crystal	space group	functional	theoretical band gap [eV]
ScSb2S4Br	C2/m, no. 12	HSE06	1.95